Si(100)-p(2×2) (clean, buckled dimers), Si atom (in C4H13N2Si; bonded to H and 2 N, and to Si of the surface) of reacted SiH(NMe2)3 (split into C4H13N2Si (on Si) and C2H6N (on Si)), coverage 0.85 × 10¹⁴ cm⁻² by r²SCAN ΔSCF on r²SCAN+rVV10 geometries (remark: not checked against measurements; other products may be lower) -> core-level Si 2p3/2 binding-energy shift (relative to Si bonded to H and 3 N in gaseous SiH(NMe2)3) 0.07 eV, initial-state part of the Si 2p3/2 shift (relative to Si bonded to H and 3 N in gaseous SiH(NMe2)3) 2.27 eV, final-state (screening) part of the Si 2p3/2 shift (relative to Si bonded to H and 3 N in gaseous SiH(NMe2)3) -2.20 eV
amorphous SiO2 with 4.1 OH per nm², Si atom (in a molecule with no bond to the surface; bonded to H and 3 N) of intact adsorbed SiH(NMe2)3, coverage 0.69 per nm² by PBEsol ΔSCF on r²SCAN+rVV10 geometries (remark: not checked against measurements; one small patch, and a learned potential made the glass; the surface is metastable, as it has a lower form) -> core-level Si 2p3/2 binding-energy shift (relative to Si bonded to H and 3 N in gaseous SiH(NMe2)3) 0.54 eV
bare Ru(0001) slab, Si atom (in ClSi; bonded to Cl, and to 3 Ru of the surface) of reacted SiCl2 (split into ClSi (on Ru) and Cl (on Ru)), coverage 0.99 × 10¹⁴ cm⁻² by RPBE ΔSCF on r²SCAN+rVV10 geometries (remark: not checked against measurements; other products may be lower) -> ΔEB(Si 2p3/2) relative to Si bound to 2 Cl in SiCl2(g), with the adsorbate-free work function φ added to the Fermi-referenced EB -4.81 eV
amorphous InGaZnO4 with 6.9 OH per nm², Si atom (bonded to 3 H and N, and to O of the surface) of intact adsorbed trisilylamine, coverage 0.86 per nm² by r²SCAN ΔSCF on r²SCAN+rVV10 geometries (remark: not checked against measurements; one small patch, and a learned potential made the glass; the surface is metastable, as it has a lower form; at best metastable, as a reacted form is lower) -> Si 2p3/2 photoelectron binding-energy shift ΔEb, taking Si bonded to 3 H and N in gaseous SiH3(NSi2H6) as zero -1.38 eV, initial-state part of the Si 2p3/2 shift (relative to Si bonded to 3 H and N in gaseous SiH3(NSi2H6)) -0.15 eV, final-state (screening) part of the Si 2p3/2 shift (relative to Si bonded to 3 H and N in gaseous SiH3(NSi2H6)) -1.23 eV
Al2O3(0001) (α phase, clean surface), Si atom (in Cl2HSi; bonded to H and 2 Cl, and to O of the surface) of reacted SiHCl3 (split into Cl2HSi (on Al and O) and Cl (on Al)), coverage 0.73 × 10¹⁴ cm⁻² by HSE06 ΔSCF on r²SCAN+rVV10 geometries (remark: not checked against measurements; other products may be lower) -> Si 2p3/2 core-electron binding energy shift (ΔCEBE) from Si attached to H and 3 Cl in gaseous SiHCl3 -1.04 eV